Within r2SCAN+rVV10, antipolar orthorhombic (Pbca) HfO2 with Sr on 6.25% of the cation sites and W on 6.25% of the cation sites (stress-free, one quasi-random Hf28Sr2W2O64 cell) is found to have an effective coordination number (ECN) of O of 3.3 and a d_mean(O), bond length of 2.119 Å.
Within r2SCAN+rVV10, tetragonal (P42/nmc) ZrO2 with Ca on 6.25% of the cation sites and Nb on 12.5% of the cation sites (stress-free, one quasi-random Zr26Nb4Ca2O64 cell) is found to have an effective coordination number (ECN) of O of 3.1 and a d_mean(O), bond length of 2.121 Å.